## Y6IrIn2 in #38, 193Ir Mössbauer parameters
r2SCAN results
Ir quadrupole splitting: 5.24 mm/s
V_zz at the Ir nucleus: 33.7 ×10²¹ V/m²
asymmetry parameter of the electric field gradient at Ir: 0.24

## Li2FeGaO4 in #10
r2SCAN+SOC results
orbital magnetic moment of iron with spins along the b axis: 0.015 μB
orbital moment per Fe atom for M ∥ [−0.10 0 1]: 0.016 μB

## CaMnSbO6 in #163
HSE06 results
size of the largest magnetic moment inside any manganese atomic sphere: 2.69 μB
size of the largest magnetic moment inside any oxygen atomic sphere: 0.54 μB

## CaPtGe2 in #71
r2SCAN results
V_zz at the Pt nucleus: -16.3 ×10²¹ V/m²
asymmetry parameter of the electric field gradient at Pt: 0.59

## PtIn4Ga in I41/amd
r2SCAN results
hull distance: 5 meV atom⁻¹

## stannite Cu2HgSiTe4 in #121, Cu-on-Si antisite (Cu_Si)
HSE06 results
remark: further charges may be stable
trap depth E_c − E_t (-/2-): 0.42 eV

## Bi(0001) in contact with C-terminated WC(0001) (tungsten carbide structure)
r2SCAN+rVV10 results
min(W_sep, 2γ_metal): 0.54 J m⁻²

## AuAsSe in #29
r2SCAN+rVV10 results
V_zz at the Au nucleus: 24.3 ×10²¹ V/m²
asymmetry parameter of the electric field gradient at Au: 0.21
magnitude of the Au quadrupole coupling constant: 321 MHz
highest zero-field quadrupole resonance frequency of the Au nuclei: 162 MHz

## ZnPtIrO6 in #163
r2SCAN+SOC results
orbital moment μ_L of Ir with magnetisation parallel to [120]: 0.061 μB
orbital moment μ_L of O with magnetisation parallel to [120]: 0.017 μB
orbital moment per Pt atom for M ∥ [0.56 0 1]: 0.007 μB
orbital moment per Ir atom for M ∥ [0.56 0 1]: 0.027 μB
orbital moment per O atom for M ∥ [0.56 0 1]: 0.015 μB

## TiSnO4 in #109, vacancy on the Ti sublattice (V_Ti), under the most favorable growth conditions for the defect
r2SCAN with HSE06 band edges results
energy of formation for net charge +3 with the electron chemical potential at the VBM: 4.78 eV

## Lu2Ge2O7 in #2, Al on the Ge site (Al_Ge), 2i site at (0.3, 0.33, 0.73), under the growth conditions most favorable for the defect
r2SCAN with HSE06 band edges results
remark: further charges may be stable
energy of formation for net charge 0 with the electron chemical potential at the VBM: 2.23 eV
energy of formation for net charge -1 with the electron chemical potential at the VBM: 3.46 eV

## dolomite CaMg(CO3)2, Li on the Mg site (Li_Mg), under the most favorable growth conditions for the defect
r2SCAN with HSE06 band edges results
remark: further charges may be stable
energy of defect formation with the Fermi level at the gap centre: -0.58 eV

## Y3ONS2 in #12, S-on-N antisite (S_N), under the most favorable growth conditions for the defect
r2SCAN with HSE06 band edges results
remark: further charges may be stable
energy of defect formation with the Fermi level at the gap centre: -0.11 eV

## La2Ir5AlB2 in #127
r2SCAN results
V_zz at the B nucleus: 0.17 ×10²¹ V/m²
asymmetry parameter of the electric field gradient at B: 0.40
magnitude of the B quadrupole coupling constant: 0.170 MHz
highest zero-field quadrupole resonance frequency of the B nuclei: 0.087 MHz

## BaAgAuBi2 in #11
r2SCAN+rVV10 results
V_zz at the Au nucleus: 7.66 ×10²¹ V/m²
asymmetry parameter of the electric field gradient at Au: 0.14
magnitude of the Au quadrupole coupling constant: 101 MHz
highest zero-field quadrupole resonance frequency of the Au nuclei: 50.8 MHz

## Cs2Au2SnS4 in #70, 197Au Mössbauer parameters
r2SCAN+rVV10 results
Au quadrupole splitting: -5.82 mm/s
V_zz at the Au nucleus: -53.8 ×10²¹ V/m²
asymmetry parameter of the electric field gradient at Au: 0.35

## Na2Ni2TiS4 in #12
r2SCAN+SOC results
magnetic anisotropy constant K: 0.23 MJ/m³
E_MAE: 0.11 meV per magnetic atom

## Y3InGa3 in #12
r2SCAN results
electronic DOS g(E_F): 0.48 per eV per atom
γ_bare: 7.84 mJ/(mol K²)

## Sr7Y6F31 in #146
r2SCAN results
hull distance: 11 meV atom⁻¹
cohesion energy: 5.81 eV per atom
D_calc: 4.88 g cm⁻³

## SrCuScTe3 in #63
GW (G0W0 from r2SCAN) results
calculated VBM–CBM gap: 1.2 eV

## NiPd2Cu in #123
r2SCAN+SOC results
orbital contribution to the Pd magnetic moment with spins oriented along the c axis: 0.023 μB
m_L(Pd) with spins along the a direction: 0.024 μB

## SiO2(100) [I-42d]/orthorhombic Zn2SnO4(010) [spinel (110)]
r2SCAN+rVV10 results
work of separation: 1.88 J m⁻²
interfacial dipole: 1.62 eV

## Zr6IrIn in R-3
r2SCAN results
V_zz at the Ir nucleus: -5.27 ×10²¹ V/m²
asymmetry parameter of the electric field gradient at Ir: 0.00

## Ti6Rh5Pt in #71
r2SCAN results
V_zz at the Pt nucleus: 7.03 ×10²¹ V/m²
asymmetry parameter of the electric field gradient at Pt: 0.02

## Nb2IrTe6 in C2/m
r2SCAN+rVV10 results
V_zz at the Ir nucleus: -12.3 ×10²¹ V/m²
asymmetry parameter of the electric field gradient at Ir: 0.49
magnitude of the Ir quadrupole coupling constant: 244 MHz
highest zero-field quadrupole resonance frequency of the Ir nuclei: 127 MHz

## Cs6AlS4 in #186
r2SCAN+rVV10 results
calculated VBM–CBM gap: 0.8 eV

## ThNBr in #129
GW (G0W0 from r2SCAN) results
calculated E_g^dir: 4.12 eV
calculated band gap with SOC: 3.86 eV
calculated minimum direct band gap with spin-orbit coupling: 4.00 eV

## HfV4Mn5 in P4/mmm
r2SCAN+SOC results
orbital contribution to the Hf magnetic moment with spins oriented along the c axis: -0.108 μB
m_L(Hf) with spins along the a direction: -0.052 μB

## TiZnAl in #74
r2SCAN+SOC results
magnetic anisotropy constant K: 0.017 MJ/m³
E_MAE: 0.0048 meV per magnetic atom

## AgCuIn2Se4 in #121, mobile holes (h⁺)
HSE06+SOC results
maximum power factor divided by relaxation time at room temperature with a Seebeck coefficient magnitude of at least 100 μV/K: 7.1 ×10¹⁰ W/(m K² s)

## La2PdPtSb2 in #156
r2SCAN+rVV10 results
V_zz at the Pt nucleus: 34.4 ×10²¹ V/m²
asymmetry parameter of the electric field gradient at Pt: 0.00

## ilmenite-type MgTiO3, Nb on the Ti site (Nb_Ti), under the most favorable growth conditions for the defect
r2SCAN with HSE06 band edges results
energy of formation for net charge +1 with the electron chemical potential at the VBM: -3.86 eV
energy of formation for net charge 0 with the electron chemical potential at the VBM: 0.66 eV
energy of formation for net charge -1 with the electron chemical potential at the VBM: 5.61 eV